First-principles data

| crystal | symmetry | theory | ΔE_f [eV atom⁻¹] |
|---|---|---|---|
| Ni2PtGe | I4/mcm | DFT-PBE | -0.31 |
| MgAuBi | F-43m | DFT-r2SCAN | -0.35 |
| Rb2NaScF6 | Fm-3m | DFT-r2SCAN | -3.59 |
| K3AgCl2 | P-3m1 | r2SCAN+rVV10 | -1.42 |